First-principles data

With r²SCAN-D4//ωB97X-D3(BJ), we obtain for the gas-phase dissociative electron attachment e⁻ + Hmmp → CH3OCHC(CH3)2OH + H⁻ (parent molecule: 1-methoxy-2-methyl-2-propanol) (remark: not checked against measurements) a minimum energy thermochemically required for the reaction at 0 K of 3.17 eV.

Calculations on electron-impact ion-pair formation from gas-phase TiFCl3 giving TiFCl2⁺ and Cl⁻ with B2GP-PLYP-D3(BJ)//ωB97X-D3(BJ) (remark: not checked against measurements) yield a minimum energy thermochemically required for the reaction at 0 K of 9.46 eV.

With ωB97M-V//ωB97X-D3(BJ), we obtain for the gas-phase dissociative ionization e⁻ + Al(tBu) → Al + tBu⁺ + 2 e⁻ (remark: not checked against measurements) a minimum energy thermochemically required for the reaction at 0 K of 9.12 eV.

With B2GP-PLYP-D3(BJ)//ωB97X-D3(BJ), we obtain for the gas-phase ion-pair formation e⁻ + SiH3SiH → SiH⁺ + SiH3⁻ + e⁻ (remark: not checked against measurements) a minimum energy thermochemically required for the reaction at 0 K of 9.19 eV.